First-principles data

At the WC level, Ga2AlP3 (space group Cm) (+2% biaxial strain in the (010) plane) shows a hole mass (harmonic mean over directions) of 0.289 m_e.
According to HSE, PtFeHf2Sb2 (space group I-42d) (remark: doubtful) has a hole mass (harmonic mean over directions) of 1.027 m_e.
At the r²SCAN level, cesium hexafluorobromate (CsBrF6) (space group R-3m) (uniaxial strain ∥ [0001]: -3%) (remark: doubtful) shows a hole mass (harmonic mean over directions) of 5.984 m_e.
According to OFR2, ZrSnPt2Se8 (space group C2/m) has a hole mass (harmonic mean over directions) of 0.487 m_e.
According to r²SCAN, orthopyroxene magnesium metagermanate has a hole mass (harmonic mean over directions) of 6.339 m_e.
At the r²SCAN level, FeBiNa2O4 (space group P2/m) (fixed Na2TlFeO4 cell) (remark: doubtful) shows a hole mass (harmonic mean over directions) of 0.820 m_e.
According to vdW-DF3-opt1, tin dioxide (SnO2) (space group Pbca) (remark: doubtful) has a hole mass (harmonic mean over directions) of 3.031 m_e.
According to GGA-PBEsol, K2CdSnI6 (space group R3) has a hole mass (harmonic mean over directions) of 0.649 m_e.
According to MS1, YSiO (space group R-3m) has a hole mass (harmonic mean over directions) of 0.806 m_e and a median energy of the optical transitions of 4.431 eV.
According to r2SCAN+D3(BJ), C4H5ClN2O4 (space group P21/c) (at 4.5 GPa) (remark: doubtful) has a hole mass (harmonic mean over directions) of 5.467 m_e.
At the LDA level, Hf2PtNiGe2 (space group R3m) shows a hole mass (harmonic mean over directions) of 0.569 m_e.
When unstrained CdSiP2 (chalcopyrite, I-42d) is measured, the hole mass is 0.7 m_e. At the LDA level, cadmium silicon phosphide (CdSiP2) (space group I-42d) (uniaxial strain ∥ [110]: -2.4%) shows a hole mass (harmonic mean over directions) of 0.267 m_e.
According to HLE17, C4Cl4S3 (space group P-1) (remark: doubtful) has a hole mass (harmonic mean over directions) of 5.253 m_e.
At the TASK level, Zn4CdMgO6 (space group P3m1) shows a hole mass (harmonic mean over directions) of 1.093 m_e.
At the GGA-PBEsol level, ordered ZnSe0.5S0.5 (space group Pmc21) shows a hole mass (harmonic mean over directions) of 0.352 m_e and a median energy of the optical transitions of 5.633 eV.
At the LAK level, GaB2N2As (space group Fmm2) shows a hole mass (harmonic mean over directions) of 0.955 m_e.
According to PBEsol+SOC, CrCa2O3Br (space group P4/nmm) (remark: not the ground state) has a hole mass (harmonic mean over directions) of 2.444 m_e, a largest spin moment on one atom of 2.661 μB and a largest orbital moment on one atom, in size of 0.030 μB.
According to HSE06+D3, Te2Se (space group P63mc) (+3% strain along the [0001] axis, no transverse cell relaxation) (remark: doubtful) has a hole mass (harmonic mean over directions) of 0.417 m_e.
At the r²SCAN level, Ag3PSe4 (space group Pmn21) shows a hole mass (harmonic mean over directions) of 0.961 m_e.
At the GGA-PBEsol level, Hf3Pb2CaO9 (space group Cmmm) (at 3 GPa) (remark: doubtful) shows a hole mass (harmonic mean over directions) of 1.630 m_e.
According to WC, ZnPb5S3Te3 (space group P3m1) (remark: doubtful: the gap is so narrow that the bands may be inverted) has a hole mass (harmonic mean over directions) of 0.386 m_e.
According to GGA-PBEsol, Sb4N6Se (space group Pnnm) (remark: doubtful: it relaxed to a cell whose proportions differ from the given one's by over 8%) has a hole mass (harmonic mean over directions) of 1.689 m_e, a shear modulus (Hill average) of 10.86 GPa, a Young's modulus (Hill average) of 28.22 GPa, a Poisson's ratio (Hill average) of 0.299 and a longitudinal speed of sound in a polycrystal of 2.821 km/s.
At the HLE17 level, GaZnAgS3 (space group Cm) (-1% equibiaxial strain in (001)) shows a hole mass (harmonic mean over directions) of 1.280 m_e.
At the GGA-PBEsol level, NaZrPO5 (space group C2/c) (+3.6% biaxial strain in the (001) plane) (remark: doubtful) shows a hole mass (harmonic mean over directions) of 0.863 m_e.